Calculated properties

Compound, Space group, Functional, Remark, Energy of mixing from In3AlSb4 and In3AlAs4 in the Pmm2 structure [meV/atom]
ordered In0.75Al0.25Sb0.5As0.5, "Pmm2, no. 25", PBEsol+D3(BJ), doubtful: it includes the strain energy of another functional's geometry, 23.79